MgNi2Cu3 in R-3m by DFT-PBEsol -> V/N 11.7 Å³/atom